LAK on r2SCAN geometries run on amorphous indium zinc oxide with an atomic In:Zn ratio of 1:3, O atom (bonded to 4 Zn; 3.95 Å from the defect) at an O vacancy (charge +2; the missing O was bonded to 1 In and 3 Zn; nearest metals Zn at 1.7 Å, In at 2.0 Å, Zn at 2.6 Å, Zn at 3.1 Å and Zn at 3.2 Å) (remark: such values missed their lab check; a learned potential made the glass) finished: NQCC C_Q for ¹⁷O = 2.09 MHz